Computed values

[r²SCAN] Ir (Fm-3m, no. 225), Co_Ir at the (111) CTB: magnetic moment of Co (on the site nearest the fault plane) = 2.03 μB, magnetic moment of Co (far from the fault) = 1.99 μB